## Cd$_7$Se$_5$Te$_2$ [R3m, #160]
PBEsol results
remark: without LO-TO splitting
highest-frequency Γ mode without LO–TO splitting: 192 1/cm

## FeAl$_2$Si [P6$_3$/mmc, #194]
r2SCAN-L results
formation enthalpy: -0.28 eV atom⁻¹

## zinc aluminum telluride [P-42m, #111]
DD-PBE0 results
calculated direct gap E$_g$,dir: 2.228 eV

## ScBi2SbS6 [P1], -1.2% uniaxial strain along [001]
PET-OMAD-S (machine-learned potential) results
average volume per atom: 25.3 Å³/atom